Simulation summary

Compound  Symmetry  Functional  Density of states N(E) averaged over approximately EF ± 0.2 eV [states/eV per atom]
HfVWC2  R3m, #160  PBE  0.323